Simulation summary

PBEsol on HSE06 geometries gives an interstitial Ti atom in elemental silicon-I (charge state +1, total spin 3/2, approximate point group Td (-43m)) a summed spin population Σρ(Si) of 1.91 electrons and a summed spin population Σρ(Ti) of 1.09 electrons.
r²SCAN+rVV10 gives H⁺ bound to O at the 180° (110) domain wall in orthorhombic Pca2_1 HfO₂ (with the tetragonal pattern reversed and the polar layers in register, charge +1, defect at (0.25, 0.75, 0.25) of the non-polar parent's cell, 3-fold O site, one defect per 73 Å² of wall, wall moving with oxygen crossing the cation plane) (remark: not checked against measurements; depends on the cell's width; a lower path may be missing; uncorrected for its images' field, which can attract the wall) a ΔE‡ of the domain-wall step through the defect, easier direction of 0.216 eV, a ΔE‡ of the domain-wall step through the defect, harder direction of 0.320 eV, a highest overall energy barrier for domain-wall motion past the defect in the easier direction of 0.419 eV and a highest overall energy barrier for domain-wall motion past the defect in the harder direction of 0.419 eV.
PBEsol gives the band of the antisymmetric Mo-O stretch of O bonded to three Mo (the lower in wavenumber of 2 such; 8 modes per cell) on Mo(110), with half a layer of O in threefold hollows (2×1) (cell area 1.1 nm²) (remark: such values missed their lab check in r2SCAN+rVV10) an intensity-weighted average harmonic wavenumber of 388 cm⁻¹.
r2SCAN gives a complex of a Na dopant on a Mg site and a Mg monovacancy in MgO (magnesium monoxide) [Fm3̄m] (charge-state-specific ground-state geometry) (remark: the supercell may bias an open shell's anisotropy; not checked against measurements) a minimum principal component of the elastic dipole tensor, charge state +1, Fermi level at the valence band maximum (positive for expansion) of 3.8 eV, an intermediate principal value of the elastic dipole tensor (positive = expansive) for charge state +1, Fermi level at the VBM of 6.0 eV and a largest principal value of the elastic dipole tensor in charge state +1 with the Fermi level at the VBM (positive for lattice expansion) of 9.2 eV.
transition-state theory on ωB97M-V//r²SCAN+rVV10 gives the etch step (*Ge)(*GeH)(*Si)SiH + HF(g) + HF(g) → (*Ge)(*GeH)(*Si)SiF + HF(g) + H2(g) (HF replacing H, with a second HF as the proton's relay) on Si₀.₅Ge₀.₅(100)-(2×1) with one H per dimer atom (four-coordinate silicon site, initial bond distances 1.49 Å to hydrogen, 2.36 Å to silicon, 2.40 and 2.45 Å to germanium, 1.22 nm² cell) (remark: r2SCAN+rVV10 missed its lab check on barriers; one random arrangement of the alloy) a lg(k/s⁻¹) at 25 °C, reactant already adsorbed of -10.4, a lg(k/s⁻¹) at 250 °C, reactant already adsorbed of -1.1 and a lg(k/s⁻¹) at 600 °C, reactant already adsorbed of 3.8.
r²SCAN ΔSCF on r²SCAN+rVV10 geometries predicts that a Si atom (in SiH3; bonded to 3 H, and to O of the surface) of reacted SiH4 (split into SiH3 (on O) and H (on Ga)) on bare non-crystalline InGaZnO₄ (surface coverage 0.86 nm⁻²) (remark: not checked against measurements; one small patch, and a learned potential made the glass; other products may be lower) has a ΔEB(Si 2p3/2) relative to Si bound to 4 H in SiH₄(g) of -0.78 eV, a Si 2p3/2 initial-state shift vs. Si bound to 4 H in SiH₄(g) of 0.54 eV and a Si 2p3/2 BE shift due to final-state effects, referenced to Si with 4 bonded H neighbors in SiH₄ vapor of -1.32 eV.
PBE0-D3(BJ) predicts that gaseous SnH2(OH2) has a r(Sn-H) between the central atom and the ligand of 1.788 Å, a r(Sn-O) between the central atom and the ligand of 2.455 Å, a partial charge on the central Sn from IAO population analysis of 0.25 e and a net atomic charge of the central tin atom by Bader partitioning of 0.86 e.
r²SCAN+rVV10 gives a free-standing (110) film of 5 cation layers cut from polar orthorhombic (Pmn21) HfO2 (indexed on a 3.4 × 5.1 × 3.8 Å cell, with 1 HF taken up on each face per 47 Å² cell) (remark: not checked against measurements) a mean metal–ligand bond distance ⟨d⟩ in metal layer 1 numbered from the surface and averaged over the two faces of 2.109 Å, a mean metal–ligand bond distance ⟨d⟩ in metal layer 2 numbered from the surface and averaged over the two faces of 2.128 Å and a mean metal–ligand bond distance ⟨d⟩ in metal layer 3 numbered from the surface and averaged over the two faces of 2.126 Å.
RPBE//rev-vdW-DF2 gives the reaction Al(CH3)2* → Al(CH3)* + CH3* on Al-terminated Al3Ta(110) (remark: no saddle was found on the path; the top lies below the separated reactants or products) a ΔE_max of the proposed path vs. adsorbed reactant of 0.09 eV.
ωB97X-D3(BJ) predicts that gaseous SnCl2(thf)⁺ (doublet, cation of: dichloro(tetrahydrofuran)tin) has a center-to-ligand Sn-Cl separation of 2.283 Å, a tin–oxygen distance of 2.111 Å, a θ_Cl-Sn-Cl of 115 degrees, a θ_min(Cl–Sn–O) of 98 degrees and a largest chlorine–tin–oxygen bond angle of 99 degrees.
a collision-limit estimate on PBE0-D3(BJ) gives the gas-phase reaction In(allyl)Me2 → InMe2 + allyl (remark: not checked against measurements) a log10 of an upper bound on the high-pressure rate constant in s⁻¹ at 200 °C of -2.9, a log10 of an upper bound on the high-pressure rate constant in s⁻¹ at 300 °C of 0.9 and a log10 of an upper bound on the high-pressure rate constant in s⁻¹ at 400 °C of 3.5.
r²SCAN+rVV10 gives the band of the scissor of NH2 bonded to Si (one mode per cell) at the reacting site after the step N-H* + Hf(NEtMe)4 → N-Hf(NEtMe)3* + HNEtMe on α-cristobalite SiO₂(101) at a coverage of 4.9 NH₂ nm⁻² (cell area 1.6 nm²) (remark: not checked against measurements; one of several forms of this termination; the product may have lower forms) a per-cell infrared absorption intensity for light polarized normal to the surface of 11 km/mol.
transition-state theory on rev-vdW-DF2//r²SCAN+rVV10 predicts that TiCl4 adsorbed on a full inhibitor layer of acetic acid (bound by AcOH + NH2* → C2H3O2* + NH3; 4.3 per nm²), less one molecule per cell, on amorphous Si₃N₄ with 4.3×10¹⁴ cm⁻² NH₂ and 4.3×10¹⁴ cm⁻² NH (10 Pa gas pressure, 1.16 nm² cell) (remark: not checked against measurements; one patch of a glass that a learned potential made; the slab has a lower form; with estimated vibrations) has a log10(θ) at adsorption-desorption equilibrium for the intact molecule, 250 °C, reactions ignored of -1.9.
transition-state theory on optB88-vdW//r²SCAN+rVV10 gives 1,3-dimethylimidazol-2-ylidene adsorbed on bare TiN(100) (1.16 nm² cell, gas at 10 Pa) (remark: not checked against measurements) a log10(θ) at adsorption-desorption equilibrium for the intact molecule, 250 °C, reactions ignored of -0.2.
transition-state theory on r²SCAN+rVV10 predicts that (diisopropylamino)silane adsorbed on a full inhibitor layer of butanethiol (bound by BuSH → C4H9S* + ½ H2; 5.7 per nm²), less one molecule per cell, on clean Ru(0001) surface (1.57 nm² supercell) (remark: not checked against measurements; with estimated vibrations) has a log10 of the first-order rate constant for molecular desorption in s⁻¹ at 150 °C of 12.6.
r2SCAN gives a W dopant on a Ni site in B2 nickel monoaluminide (remark: not checked against measurements) a relaxation volume of 8.9 Å³, a slope of the defect formation energy versus biaxial strain in the (001) plane (tensile positive) of -70 meV/% and a strain derivative of the defect formation energy under uniaxial tension along [100] of -21 meV/%.
LAK on r²SCAN geometries gives heavily doped Ge (Fd-3m) with Ga substituting for 0.463% of the host atoms (2.0×10²⁰ cm⁻³) (non-SOC calculation, ordered array of neutral impurities, host at its undoped r2SCAN lattice constants, conduction band edge defined at L) (remark: not checked against measurements) a Fermi-surface band velocity as a fraction of the undoped band's, corrected for folding by the dopant superlattice of 1, an unfolded spectral weight at the Fermi wave vector kF of 97 %, a Ga character of the band at the Fermi surface of 1.1 % and a replaced-atom character of the undoped band at the Fermi surface of 0.5 %.
CCSD(T)//ωB97M-V gives the gas-phase reaction AlMe2Cl + H2O → AlMe2(OH) + HCl (remark: not checked against measurements; the saddle lies below the separated products; the reactants first form a complex; the barrier from the reactants' complex may be much higher) an enthalpy of activation, ΔH‡, at T = 298 K for a single step, with separated reactants as the zero of enthalpy of 1.0 kJ mol⁻¹.
B2GP-PLYP-D3(BJ)//ωB97X-D3(BJ) predicts that gas-phase negative ion formation via e⁻ + TiF₂(OH) → TiF(OH)⁻ + F (remark: not checked against measurements; spin-contaminated) has a thermochemical reaction threshold ΔE(0 K) of 5.69 eV.
LAK on r²SCAN+rVV10 geometries gives 2H-MoSe₂:N (P63/mmc, 6.25% Se-site substitution, [N] = 2.0×10²¹ cm⁻³) (layered crystal in bulk form, neutral dopant superlattice, r2SCAN+rVV10 cell parameters of the undoped host, SOC excluded) (remark: not checked against measurements; its carriers are neither clearly free nor bound) a ΔEC on doping, lowest sublevel of the split edge of 0.087 eV, a lowest-sublevel spectral weight of the split conduction band minimum (CBM) of 46 %, a conduction band edge shift ΔEc on doping (second-lowest split level) of 0.217 eV, a spectral weight of the second-lowest CBM-derived level of 17 %, a ΔE on doping (3rd-lowest sublevel of the split CB edge) of 0.340 eV and a spectral weight of the third-lowest level into which the conduction band edge splits of 14 %.
r²SCAN-D4//ωB97X-D3(BJ) predicts that the gas-phase ion-pair formation e⁻ + TaO(OMe) → TaO⁻ + OCH3⁺ (rearranged) + e⁻ (remark: not checked against measurements) has a thermochemical reaction threshold ΔE(0 K) of 11.20 eV.
transition-state theory on ωB97M(2)//PBE0-D3(BJ) gives the gas-phase reaction Zr(tBu)(NMe2)3 → ZrH(NMe2)3 + Me2C=CH2 (remark: not checked against measurements) a log10[k∞(200 °C)/s⁻¹] of -1.6, a log10[k∞(300 °C)/s⁻¹] of 1.0 and a log10[k∞(400 °C)/s⁻¹] of 2.8.
rev-vdW-DF2 predicts that the reaction CH2CC(O)CHCCC* + O* → CHCC(O)CHCCC* + OH* on Ir(211) (remark: a much lower path may exist) has a breaking C-H bond distance at the TS of 1.37 Å, a dTS(H-O), forming bond of 1.25 Å, a magnitude of the imaginary vibrational wavenumber at the saddle point, slab kept rigid of 1293 cm⁻¹, a net atomic Bader charges summed over the adsorbate in the transition state of -1.74 e and a ZPE correction to the forward barrier of -0.17 eV.
DD-PBE0 predicts that self-trapped holes (a peroxide at charge +2) in amorphous In-Ga-Zn oxide (In:Ga:Zn = 2:1:2) (on atoms within a few Å of an O site at the top of the valence band, originally bonded to Ga at 1.90 Å, Zn at 1.94 Å, Zn at 2.04 Å, In at 2.11 Å) (remark: a learned potential made the glass; not checked against measurements, and a related check on crystals missed; one site in one model; includes a lasting rearrangement of the glass) has a charge-state transition level (+2/0) under the CBM of 1.98 eV and a charge-state transition level (+2/0) referenced to the VBM of 1.25 eV.
PBEsol predicts that IrTa [Pmma] (r²SCAN geometry, b < c < a setting) has a G/A (ballistic) across (111) of 0.965 ×10¹⁵ S/m².
rev-vdW-DF2 predicts that I on N's site in free-standing monolayer h-BN (remark: a lower bound, as the guest's own compounds aren't counted; not checked against measurements) has a formation energy of the neutral defect (B-rich, I from solid I) of 3.33 eV and a formation energy of the neutral defect (N-rich, I from solid I) of 5.88 eV.
DD-PBE0 predicts that a-InGaZnO (In:Ga:Zn = 1:1:4) with one O atom replaced by Cl (O site with bonds to Zn (1.91, 1.92 Å) and In (2.08 Å) before defect formation, εF at the CBM, μ = ½E(Cl₂) and ½E(O₂)) (remark: a learned potential made the glass; not checked against measurements; one site in one model) has a formation energy in charge state +1 of 1.22 eV.
r²SCAN+rVV10 predicts that Gd-doped polar orthorhombic ZrO₂ (Pca2₁) with Gd on 18.8% of cation sites and charge-compensating vacancies on 4.69% of O sites (mechanically free, single Zr₂₆Gd₆O₆₁ SQS, monodomain, long axis as 1, polarization as 3, sign of P taken from the fluorite reference) (remark: not checked against measurements; the polar phase is strongly distorted; a more distorted form of the stress-free polar phase is lower; linear only in small strains) has a stiffness coefficient C44 of 65 GPa, a stiffness coefficient C55 of 56 GPa and a stiffness coefficient C66 of 72 GPa.
HISS gives a-In-Zn-O (In:Zn = 1:3) containing an H_i defect (electron chemical potential at the CBM, ½H₂ as the reservoir) (remark: a learned potential made the glass; not checked against measurements) a σ(E_f) at the most stable site across samples, q = +1 of 0.25 eV and an inter-sample SD of ΔEf at the energetically preferred site in the -1 charge state (only the hydride included in the -1 state) of 0.09 eV.
transition-state theory on HSE06-D3(BJ)//r²SCAN+rVV10 predicts that the reaction O-H* + MoF6 → O-MoF5* + HF on Cu native-oxide surrogate, Cu₂O(100) with 5.6 bridging OH per square nanometer (10 Pa gas pressure, 1.43 nm² cell) (remark: r2SCAN+rVV10 missed its lab check on sticking probabilities; a spin crossing wasn't calculated; its electronic state is in doubt) has a log10 of the backward rate constant (s⁻¹) at 250 °C of 0.6.
PBE0-D3(BJ) on r²SCAN+rVV10 geometries gives the reaction Si-F + H2 → Si-H + HF of one molecule with one Si-F bond in F-doped silicon oxide (SiOF) with 7 at.% F (amorphous Si₃₆F₈O₆₈ model) (3 typical bonds, averaged) (remark: the same calculation in r2SCAN+rVV10 missed its lab check on reaction energies; the glass is a bond-switching model) a final-state energy relative to the free reactant molecule and pristine glass (by-product in the gas phase, negative if exoergic) of 1.28 eV.
harmonic transition-state theory on r²SCAN+rVV10//rev-vdW-DF2 predicts that the reaction Ni(CH2CHCH2)(Cp)* + O* → Ni(cyclo[CCHCHCHCH])(CH2CHCH2)* + OH* on Ni(111) (remark: the same calculation in rev-vdW-DF2 missed its lab check on barriers; a lower minimum lies just before the saddle) has a common logarithm of the rate constant of the forward reaction in s⁻¹ per site, at 200 °C and unit coverages of 4.9, a common logarithm of the rate constant of the forward reaction in s⁻¹ per site, at 300 °C and unit coverages of 6.3 and a common logarithm of the rate constant of the forward reaction in s⁻¹ per site, at 400 °C and unit coverages of 7.3.